DFT results

Crystal & Symmetry & Case & Functional & Remark & Result & observed \\
\hline
ZnTe, doped with 10^18.5 cm⁻³ As, grown at 600 °C with anion share 0.1 and 10^0 bar of hydrogen, annealed at 375 °C & - & - & VASP (PBEsol) & an upper limit & decimal logarithm of the compensation charge density in cm⁻³ 12 & - \\
SnS–SnSe mixed crystal with 50% SnSe and Na impurities at a density of 10^16 cm⁻³ (growth conditions: 320 °C, anion share 1) & - & - & our DFT code (r2SCAN) & an upper limit & decimal logarithm of the compensation charge density in cm⁻³ 12 & - \\
CuNdO$_{2}$ & P6$_{3}$/mmc & - & r2SCAN, with faces that a learned potential relaxed and DFT didn't & - & nanoparticle formation energy ΔE$_{f}$ at a size of 5 nm, using slab models relaxed only with a machine-learned interatomic potential -2.302 eV/atom & - \\
B3 OZn & - & - & HSE06 & - & calculated energy band gap 2.40 eV & band gap 3.27 eV (zinc blende) \\
Ge$_{3}$PbSe$_{4}$ & Pm & - & rev-vdW-DF2 & - & magnetic moment 0.00 μB/atom & - \\
Na$_{8}$O$_{10}$P$_{2}$ & C2/m & - & r2SCAN & - & atomic volume 12.8 A^3/atom & - \\
CsF$_{7}$PbZr & Cmcm & - & r2SCAN & - & formation energy from the elements -3.45 eV/atom & - \\
NV⁻ centre with side-site C and back-site Sn in (+0.5, +0.5, 0)%-strained 3C-SiC & - & - & r2SCAN energies of spin-polarised determinants & - & energy of the singlet state above the triplet 0.053 eV & - \\
CuScSe2 & P3m1 & - & QSGW & - & calculated energy band gap 1.92 eV & - \\
rock-salt RbCl & Fm-3m & - & r2SCAN+rVV10 & - & ρ 2.86 g cm⁻³; decomposition energy ΔE$_{d}$ (compound minus competing phases) -352 meV/atom; energy of cohesion 3.35 eV/atom & density 2.76 g/cm³ (NaCl type), cohesive energy 639 kJ/mol (heats of formation) \\
SnSe doped to 10^16.3 cm⁻³ with potassium and grown at 550 °C with the anion chemical potential a fraction 1 of the way from the anion-poor to the anion-rich limit & - & - & our DFT code (r2SCAN) & - & log10 p (cm^-3) 20.12; decimal logarithm of the compensation charge density in cm⁻³ 14.14; solute supersaturation Δμ -0.418 eV & - \\
CsGe$_{2}$Sr(001) slab & Pmmn & - & PBE & - & work function φ 1.31 eV & - \\
β-Cd$_{3}$O$_{6}$Te & - & H$_\text{i}$ & the study of a defect (r2SCAN, against HSE06's band edges) & - & defect formation energy for a midgap Fermi level, minimized over the allowed atomic chemical potentials -0.41 eV & - \\
F/Si$_{2}$/H under 0.5% tensile strain at an electron concentration of 1.7×10¹³ cm⁻² & - & - & VASP (PBE, rigid bands) & - & Stark shift of the band gap 20 meV & - \\
crystal of GaSb with zinc doping of 10^20.56 per cm³, thermally annealed at 350 °C following 700 °C growth at anion share 0.6 under hydrogen at 10^−3 bar & - & - & our DFT code (r2SCAN) & in holes, at the solubility limit & log10 of the maximum achievable doping in cm⁻³ 20.77 & - \\
AcAlSi & Imma & - & r2SCAN & - & ρ 6.14 g cm⁻³; energy of cohesion 4.52 eV/atom; electronic DOS g(E$_{F}$) 0.224 per eV per atom & - \\